{"formula": "tetragonal In3Ti", "sg": "I4/mmm", "case": "(100) face, 4.2 Å thick layer", "xc": "HSE06", "WF [eV]": 3.94}
{"formula": "tetragonal Ga2Ca4N", "sg": "I41/amd", "case": "(101) face, 9.3 Å thick layer", "xc": "GGA-PBEsol", "WF [eV]": 2.40}
{"formula": "tetragonal AlFe5Mn2", "sg": "I4/mmm", "xc": "MACE-MPA-0 (machine-learned potential)", "VRH shear modulus G [GPa]": 71.91, "VRH-averaged elastic modulus E [GPa]": 184.4, "second-order elastic constant C11 [GPa]": 281.3, "second-order elastic constant C12 [GPa]": 25.22, "second-order elastic constant C13 [GPa]": 127.5, "second-order elastic constant C33 [GPa]": 154.8}
{"formula": "tetragonal Ga4NPAs2", "sg": "I-42m", "xc": "r2SCAN0", "calculated energy gap [eV]": 1.91}
{"formula": "tetragonal In4AuNi", "sg": "P4/mmm", "case": "(101) face, 14.6 Å thick layer", "xc": "HSE12", "calculated energy gap [eV]": 0.00}
{"formula": "tetragonal Co8MoW2Nb", "sg": "P-4m2", "xc": "GGA-PBEsol", "DOS within ~0.4 eV of EF [states/eV per atom]": 1.555, "spin polarisation near the Fermi level [%]": -8.91, "largest local spin magnetic moment μ_spin [μ_B]": 0.334}
{"formula": "orthorhombic Hf3Se", "sg": "Cmcm", "xc": "N12", "remark": "doubtful: it includes the strain energy of another functional's geometry", "formation energy per atom [eV per atom]": -0.58}
{"formula": "hexagonal BiSrNa", "sg": "P-62m", "case": "(10-10) face, 14.4 Å thick layer", "xc": "HSE06", "IP [eV]": 3.18}
{"formula": "tetragonal Co2Fe3MnSi2", "sg": "P-4m2", "xc": "PET-OMat-S (machine-learned potential)", "V/N [Å³ per atom]": 11.0}
{"formula": "CdZn7S6Te2", "sg": "Cm", "case": "neutral Li interstitial, 32-atom cell, from the pure elements", "xc": "GGA-PBEsol", "defect formation enthalpy ΔHf [eV]": 0.39}
{"formula": "Ra2TeH2", "case": "(101) film, about 8 Å thick (on the ordered crystal's own axes), with I for the outermost H", "xc": "HSE12s", "calculated energy gap [eV]": 2.79}
{"formula": "tetragonal GaRh2BaAs", "sg": "I4mm", "xc": "r²SCAN", "DOS within ~0.4 eV of EF [states/eV per atom]": 0.314}
{"formula": "Zr2TiS2Se4", "sg": "P3m1", "case": "Nb substituting for Zr (next to 6 Se), 1 in 8", "xc": "rVV10", "DOS within ~0.4 eV of EF [states/eV per atom]": 0.373}
{"formula": "hexagonal Al2Ni4ZrSc", "sg": "P-6m2", "xc": "PET-OMat-S (machine-learned potential)", "formation energy per atom [eV per atom]": -0.62}
{"formula": "monoclinic Sn3TiSAsSe6", "sg": "Cm", "case": "well-separated dopants", "xc": "HSE06+D3(BJ)", "remark": "doubtful: it includes the strain energy of another functional's geometry", "pair interaction energy (negative = attractive) [eV]": 0.079}
{"formula": "tetragonal Ba2In4GeSn3", "sg": "P-4m2", "xc": "rev-vdW-DF2", "DOS within ~0.4 eV of EF [states/eV per atom]": 0.383}